BaIrNiSi2 (I-4m2), (100) surface, 4.0 Å film; r²SCAN; mean nearest-neighbour (NN) spacing 2.461 Å; slab thickness d between the centres of the outermost atoms 3.687 Å; shortest interatomic contact 2.186 Å
rhombohedral In2Pd4LaMg (R-3m, no. 166); HSE; density of states within about 0.4 eV of the Fermi energy 0.404 states/eV per atom
tetragonal Rh2Ta (I4_1/amd, no. 141), (001) facet, thickness t = 17.9 Å; r²SCAN; density of states within about 0.2 eV of the Fermi energy 0.522 states/eV per atom
hexagonal AlV2N (P6_3/mmc, no. 194), (11-20) facet, thickness t = 4.3 Å; HSEsol (remark: doubtful: it includes the strain energy of another functional's geometry); specific surface energy 2.37 J/m^2
tetragonal Zn3Pd (I4/mmm, no. 139), (100) facet, thickness t = 7.4 Å; r²SCAN; density of states within about 0.2 eV of the Fermi energy 0.276 states/eV per atom
WMo3Ru12 (P-6m2); r²SCAN; cell parameter a 5.462 Å; c 8.662 Å
hexagonal PbAgLa (P6_3mc, no. 186), (11-20) facet, thickness t = 4.9 Å; PET-OMat-S (machine-learned potential); specific surface energy 0.77 J/m^2
rhombohedral CrS2 (chromium disulfide) (R3m, no. 160), freestanding sheet, 2-layer; rMGGAC; E_vac − E_CBM 5.32 eV
KGdPdO3 (C2/m), (100) surface, 12.5 Å film; HSE; calculated band-gap energy 2.50 eV
rhombohedral LaNa3Cl6 (R-3, no. 148), (11-20) facet, thickness t = 7.0 Å; HISS; IP 8.49 eV
trigonal ordered Hf0.8Ti0.2S2 (P-3m1, no. 164), niobium on the titanium site, 1/4 substitution; HSE06+D3(BJ) (remark: doubtful); calculated width of the largest electronic gap close to EF 0.544 eV; net magnetic moment of the simulation cell (spin only) 1 μ_B; largest local spin magnetic moment μ_spin 0.480 μ_B
monoclinic Pd3Ni2Co5Fe2 (C2/m, no. 12); r²SCAN; magnetic moment per atom 1.50 μ_B/atom
monoclinic Ti2ZrN2O3 (C2/m, no. 12), carbon on the nitrogen site (next to 4 Ti), 1/12 substitution; r²SCAN+D3(BJ)-ATM; net magnetic moment of the simulation cell (spin only) 1 μ_B; largest local spin magnetic moment μ_spin 0.489 μ_B
monoclinic AgGaTe2 (silver gallium telluride) (P2_1/c, no. 14), (010) facet, thickness t = 4.1 Å; HSE; IP 5.93 eV
monoclinic Mg3GeSi4N8 (C2, no. 5), neutral magnesium antisite on the silicon site (site 2 of 3), 32-atom cell, chemical potentials of the pure elements; WC (remark: doubtful: it includes the strain energy of another functional's geometry); energy of formation 0.65 eV
tetragonal Ir3Ru (I4/mmm, no. 139); r²SCAN+rVV10; density of states within about 0.4 eV of the Fermi energy 0.838 states/eV per atom
rhombohedral K5F4Cl (R-3m, no. 166); GGA-PBEsol; calculated width of the largest electronic gap close to EF 4.623 eV; calculated highest occupied to lowest unoccupied eigenvalue gap 4.623 eV
cubic Ti3Sb (Pm-3m, no. 221); SG4 (remark: doubtful: it includes the strain energy of another functional's geometry); formation energy from the elements -0.42 eV per atom
monoclinic ordered PtSSe0.5Te0.5 (P2/m, no. 10), neutral selenium vacancy, cell size N_atoms = 24; r²SCAN-L; density of states within about 0.4 eV of the Fermi energy 0.343 states/eV per atom
trigonal La3P2S (P-3m1, no. 164); MACE-MPA-0 (machine-learned potential); Voigt–Reuss–Hill shear modulus 44.08 GPa; Young's modulus (Voigt–Reuss–Hill average) 110.3 GPa; second-order elastic constant C11 133.3 GPa; second-order elastic constant C12 42.08 GPa; second-order elastic constant C13 51.02 GPa; second-order elastic constant C33 110.7 GPa
tetragonal Pd3Pt5 (P4/mmm, no. 123), (110) facet, thickness t = 5.9 Å; EAM (force field); specific surface energy 2.05 J/m^2
Ni4Cu3Zn (I4/mmm); GGA-PBEsol; formation energy from the elements -0.02 eV per atom
cubic Ni2Mg (Fd-3m, no. 227), manganese on the nickel site, 1/16 substitution; HSE (remark: doubtful: the cell isn't fully relaxed); substitution energy E_sub -2.70 eV
cubic GaCo6MgC2 (Fm-3m, no. 225); optB86b-vdW; density of states within about 0.4 eV of the Fermi energy 0.884 states/eV per atom; near-EF spin polarization -11.55 %; largest local spin magnetic moment μ_spin 0.191 μ_B
tetragonal Al4Ga3ZnSr2 (P-4m2, no. 115), neutral strontium vacancy, 40-atom cell, chemical potentials of the pure elements; GGA-PBEsol; energy of formation 3.07 eV
hexagonal RbFr2Sb (P6_3/mmc, no. 194); GGA-PBEsol; wavenumber of the lowest-lying optical phonon at the Brillouin zone centre (negative if imaginary) 26.01 cm-1
monoclinic ordered Cd0.8Zn0.2S0.2Te0.5Se0.3 (C2, no. 5); r²SCAN; directional harmonic mean hole mass ⟨1/mh*⟩⁻¹ 0.257 m₀; excess enthalpy over a mechanical mixture of Imm2 Cd4ZnSTe4 and Imm2 Cd4ZnSSe4 5.307 meV atom⁻¹
orthorhombic AuPdCs2O4 (Amm2, no. 38), neutral palladium interstitial, cell size N_atoms = 32; r²SCAN; largest host-atom relaxation distance 2.752 Å
W4S7Te (Pm), Se substituting for S (site 7 of 7), 1 in 28; r²SCAN+D3(BJ); substitution energy E_sub 0.56 eV
tetragonal InFe2Ti3 (P4/mmm, no. 123); GGA-PBEsol; calculated band-gap energy 0.00 eV
orthorhombic NiCN2 (nickel carbodiimide) (Cmcm, no. 63), phosphorus on the nitrogen site, 1/16 substitution; HSE12s; calculated highest occupied to lowest unoccupied eigenvalue gap 2.395 eV; largest local spin magnetic moment μ_spin 1.699 μ_B
Ba4Ta2O9 (P63/m), In substituting for Ta, 1 in 4; r²SCAN; cell parameter a 6.064 Å; c 16.99 Å; average distance from the dopant site to its 3 nearest neighbors 2.099 Å; change in average atomic volume 1.730 %